Task: estimate the harmonic transition-state theory on r2SCAN+rVV10//rev-vdW-DF2 result for the reaction CN* → C* + N* on Mo(321) (remark: the same calculation in rev-vdW-DF2 missed its lab check on barriers).
Answer: log10(k$_f$/s⁻¹) at 200 °C 0.1, log10(k$_f$/s⁻¹) at 300 °C 2.3, log10(k$_f$/s⁻¹) at 400 °C 3.9 and common logarithm of the rate constant of the back reaction in s⁻¹ per site, at 300 °C and unit coverages 0.3